{"formula": "Ag→Al substitution (Ag in place of Al) at the Σ3 (111)[1-10] symmetric tilt GB in CsCl-structure IrAl", "case": "lowest-energy site, one solute atom per 0.62 nm²", "xc": "r2SCAN", "closest Ag-Ir separation at the solute atom [angstrom]": 2.82, "closest Ag-Al separation at the solute atom [angstrom]": 3.11, "Bader charge of the Ag solute [e]": 0.13, "Voronoi cell volume of the Ag solute [Å^3]": 17.8}